- In$_5$AlN$_4$P$_2$ in P3m1, trigonal, +1% [11-20] uniaxial strain: DFT-r2SCAN mean lateral strain ε$_{lat}$ -0.315 %
- MnCo$_2$InN in P4/mmm, tetragonal, -0.8% [001] uniaxial strain: DFT-PBEsol mean lateral strain ε$_{lat}$ 0.152 %